ordered Cd0.5Zn0.5Te in R3m, #160, strained +6.75% in shear between [1-100] and [0001] by DFT-PBEsol => calculated smallest direct gap 0.643 eV